DFT (r2SCAN) predicts that Y2Co2RhSn in C2/m, #12 (constrained to the Y2Co2RhGe lattice) has a lowest optical phonon at the zone centre (negative if imaginary) of 64.04 cm⁻¹. hybrid DFT (HSE06) predicts that InGa2AlAs4 in Amm2 (-1% uniaxial strain along [100]) has a lowest optical phonon at the zone centre (negative if imaginary) of 51.28 cm⁻¹. DFT (r2SCAN) gives Al4Sb3As in R-3m (at 3 GPa) a lowest optical phonon at the zone centre (negative if imaginary) of 63.84 cm⁻¹. MACE-MPA-0 (machine-learned potential) gives CoPdB2 in Amm2, #38 a lowest optical phonon at the zone centre (negative if imaginary) of 139.3 cm⁻¹. DFT (PBEsol) gives Ti2RhAl3 in P3m1, #156 a lowest optical phonon at the zone centre (negative if imaginary) of 52.00 cm⁻¹. r²SCAN+D3(BJ) predicts that Au4H4SeS3 in Cm, #8 ((100)-plane biaxial strain: -2.4%) has a lowest optical phonon at the zone centre (negative if imaginary) of 34.14 cm⁻¹. PET-MAD-S 1.6 (machine-learned potential) gives Ba2CaNbO6 in C2/m (-4.5% uniaxial strain along [100], other dimensions held) a lowest optical phonon at the zone centre (negative if imaginary) of 55.10 cm⁻¹. DFT (LDA) gives PbSe2 in I4/mcm a lowest optical phonon at the zone centre (negative if imaginary) of -50.16 cm⁻¹. hybrid DFT (HSE06) predicts that PtPbBiO6 in P312, #149 has a lowest optical phonon at the zone centre (negative if imaginary) of 84.09 cm⁻¹. HISS gives CaPtSiGe2 in I4mm, #107 ((110)-plane biaxial strain: +2.4%) a lowest optical phonon at the zone centre (negative if imaginary) of 100.7 cm⁻¹. DFT (r2SCAN) gives AgGa3As2Te2 in P-4m2, #115 (constrained to the AgAl3As2Te2 lattice) a lowest optical phonon at the zone centre (negative if imaginary) of 29.30 cm⁻¹. DFT (r2SCAN) gives Ta2WNi in P4/mmm, #123 a lowest optical phonon at the zone centre (negative if imaginary) of 92.46 cm⁻¹. SevenNet-l3i5 (machine-learned potential) gives LaBiAl2O6 in R3, #146 a lowest optical phonon at the zone centre (negative if imaginary) of 89.15 cm⁻¹. PET-OMat-S (machine-learned potential) predicts that MnCuAl2 in P4/mmm, #123 (remark: doubtful: it relaxed to a cell whose proportions differ from the given one's by over 8%) has a lowest optical phonon at the zone centre (negative if imaginary) of 166.0 cm⁻¹. SOGGA gives Ba3MgO in Pm-3m (+2% biaxial strain in the (001) plane, other dimensions held) a lowest optical phonon at the zone centre (negative if imaginary) of -47.09 cm⁻¹. DFT (r2SCAN) gives PbRuTeO6 in P312, #149 a lowest optical phonon at the zone centre (negative if imaginary) of 73.03 cm⁻¹. rVV10 gives Hf2TiS2Se4 in P3m1, #156 a lowest optical phonon at the zone centre (negative if imaginary) of 19.34 cm⁻¹. DFT (LDA) gives LiO in P4_2/mnm, #136 (at 6 gigapascals) a lowest optical phonon at the zone centre (negative if imaginary) of -69.63 cm⁻¹, a mean electronic relative permittivity of 2.740, a long-wavelength refractive index (mean over directions) of 1.655 and a birefringence (extraordinary less ordinary index) of -0.169. DFT (PBEsol) gives ScSbS2 in P1, #1 (constrained to the ScBiS2 lattice) a lowest optical phonon at the zone centre (negative if imaginary) of 48.67 cm⁻¹. WC gives NaAlBiH in P6_3mc, #186 a lowest optical phonon at the zone centre (negative if imaginary) of 31.41 cm⁻¹. rev-vdW-DF2 gives ZrNiCuAl in F-43m, #216 a lowest optical phonon at the zone centre (negative if imaginary) of 122.6 cm⁻¹. PET-MAD-S 1.6 (machine-learned potential) predicts that BaB2SiO6 in R-3, #148 has a lowest optical phonon at the zone centre (negative if imaginary) of 113.3 cm⁻¹, a mean lattice thermal conductivity at 300 K of 5.355 W/(m K), a lattice thermal conductivity across the c axis at 300 K of 6.860 W/(m K), a lattice thermal conductivity along the c axis at 300 K of 2.345 W/(m K) and a mean lattice thermal conductivity at 300 K with a single isotope of each element of 5.412 W/(m K). DFT (r2SCAN) predicts that Ag3NbS2TeSe in Cm, #8 ((001)-plane biaxial strain: +1%) has a lowest optical phonon at the zone centre (negative if imaginary) of 39.66 cm⁻¹, a mean electronic relative permittivity of 5.335 and a long-wavelength refractive index (mean over directions) of 2.310. DFT (PBEsol) predicts that HgIn4Sb4S in R3m has a lowest optical phonon at the zone centre (negative if imaginary) of 16.51 cm⁻¹. DFT (r2SCAN) predicts that ordered Sn0.75Si0.25O2 in P-4m2, #115 (at 2.5 gigapascals) has a lowest optical phonon at the zone centre (negative if imaginary) of -255.2 cm⁻¹. DFT (r2SCAN) gives PbHg3TeSe3 in Cm (on the lattice of CdHg3TeSe3) a lowest optical phonon at the zone centre (negative if imaginary) of 24.36 cm⁻¹. DFT (PBEsol) predicts that NbWIr6 in P-6m2, #187 has a lowest optical phonon at the zone centre (negative if imaginary) of 110.7 cm⁻¹, a resistivity from phonons at 300 K (in the basal plane) of 14.89 μΩ cm, a resistivity from phonons at 300 K (along c) of 11.01 μΩ cm, an electron-phonon coupling constant λ of 0.293 and an electrons' mean free path at 300 K of 11.93 nm. DFT (r2SCAN) predicts that TaMo5 in P2/m, #10 has a lowest optical phonon at the zone centre (negative if imaginary) of 160.6 cm⁻¹. MACE-MPA-0 (machine-learned potential) predicts that NaAsTi2O6 in C2/m, #12 has a lowest optical phonon at the zone centre (negative if imaginary) of -215.6 cm⁻¹. PET-OMat-S (machine-learned potential) predicts that CuAg in P6/mmm has a lowest optical phonon at the zone centre (negative if imaginary) of -58.73 cm⁻¹. MACE-MPA-0 (machine-learned potential) gives MnAlTe in F-43m, #216 (remark: not the ground state) a lowest optical phonon at the zone centre (negative if imaginary) of 42.30 cm⁻¹. PET-MAD-S 1.6 (machine-learned potential) gives Cu5Si in P-62m (-3% uniaxial strain along [11-20]) a lowest optical phonon at the zone centre (negative if imaginary) of 124.8 cm⁻¹.